Simulation summary

1. Zn₂NiRh in No. 123: DFT-LDA density of states within about 0.2 eV of the Fermi level 0.317 states/eV per atom, mean Fermi velocity 5.622 10⁵ m/s
2. CoTa in No. 221, on the lattice of VCo: optB86b-vdW density of states within about 0.2 eV of the Fermi level 1.293 states/eV per atom, mean Fermi velocity 4.263 10⁵ m/s, largest spin moment on one atom 0.000 μB
3. Ru₂VSi in No. 225, at 7.5 GPa: DFT-LDA (remark: not the ground state) density of states within about 0.2 eV of the Fermi level 1.017 states/eV per atom, mean Fermi velocity 1.944 10⁵ m/s, spin polarisation near the Fermi level 37.69 %, largest spin moment on one atom 0.499 μB
4. TaBe₂ in No. 191, on the lattice of Be2Zr: LAK density of states within about 0.2 eV of the Fermi level 0.360 states/eV per atom, mean Fermi velocity 5.501 10⁵ m/s
5. Zn₂NiRu in No. 123: MS-PBEl density of states within about 0.2 eV of the Fermi level 0.965 states/eV per atom, mean Fermi velocity 3.068 10⁵ m/s
6. Zn₂AgSrSi₂ in No. 164: DFT (r2SCAN) density of states within about 0.2 eV of the Fermi level 0.455 states/eV per atom, Drude plasma energy (mean over directions) 4.341 eV, Drude plasma energy (in the basal plane) 4.246 eV, Drude plasma energy (along c) 4.527 eV, resistivity times mean free path, ρλ (mean over directions) 15.42 10⁻¹⁶ Ω m², resistivity times mean free path, ρλ (in the basal plane) 15.62 10⁻¹⁶ Ω m²
7. Ir₂NbZr₂ in No. 71: vdW-DF2 (remark: doubtful: the average over energy may be far from the value at the Fermi level itself, and can even change the other way) density of states within about 0.2 eV of the Fermi level 0.975 states/eV per atom
8. Pt₂YSi₂ in No. 139: hybrid DFT (HSE06) density of states within about 0.2 eV of the Fermi level 0.455 states/eV per atom
9. InNiPdAl in No. 216: HSEsol density of states within about 0.2 eV of the Fermi level 0.280 states/eV per atom, mean Fermi velocity 11.71 10⁵ m/s
10. Al₆Cu₂YLa in No. 38, on the lattice of LaYCu2In6: mBEEF density of states within about 0.2 eV of the Fermi level 0.280 states/eV per atom
11. CuNi in No. 187, on the lattice of PdCu: PBEsol+SOC density of states within about 0.2 eV of the Fermi level 1.315 states/eV per atom, largest spin moment on one atom 0.293 μB, largest orbital moment on one atom, in size 0.053 μB
12. GaAlIn₂Se₄ in No. 121: DFT (r2SCAN) density of states within about 0.2 eV of the Fermi level 0.031 states/eV per atom
13. B₅N₂As₃ in No. 160, at 3 GPa: DFT (r2SCAN) density of states within about 0.2 eV of the Fermi level 0.031 states/eV per atom
14. Ru₅Ge₂Si₃ in No. 123: r2SCAN+rVV10 density of states within about 0.2 eV of the Fermi level 0.142 states/eV per atom
15. Ti₃C₂N in No. 164: hybrid DFT (HSE06) density of states within about 0.2 eV of the Fermi level 0.165 states/eV per atom
16. Y2Ir2Cu in Immm: N12 density of states within about 0.2 eV of the Fermi level 0.585 states/eV per atom
17. WTiSSe₃ in No. 156: SCAN density of states within about 0.2 eV of the Fermi level 0.270 states/eV per atom
18. TiCr2 in Fd-3m, +2.25% shear strain between [001] and [110]: hybrid DFT (HSE06) density of states within about 0.2 eV of the Fermi level 0.333 states/eV per atom, energy relative to the unstrained cell 1.951 meV/atom, shear stress 2.190 GPa
19. In₃RuFe₂ in No. 123: MGGAC density of states within about 0.2 eV of the Fermi level 0.601 states/eV per atom, spin polarisation near the Fermi level -37.50 %, largest spin moment on one atom 2.538 μB
20. Cu₄ZrLi in No. 216, +3% shear strain between [110] and [001]: DFT (PBEsol) density of states within about 0.2 eV of the Fermi level 0.589 states/eV per atom, energy relative to the unstrained cell 2.511 meV/atom, shear stress 1.999 GPa
21. ZnNb₃ in No. 221: DFT (PBEsol) density of states within about 0.2 eV of the Fermi level 1.241 states/eV per atom, Drude plasma energy (mean over directions) 6.588 eV, resistivity times mean free path, ρλ (mean over directions) 5.827 10⁻¹⁶ Ω m²
22. Mg2LaS3 in P-3m1: LDA (VWN) density of states within about 0.2 eV of the Fermi level 0.310 states/eV per atom
23. InSb₃P₂As₂ in No. 8: DFT (PBEsol) density of states within about 0.2 eV of the Fermi level 0.294 states/eV per atom
24. NbTiGe₂As₂ in No. 99: DFT-LDA density of states within about 0.2 eV of the Fermi level 0.275 states/eV per atom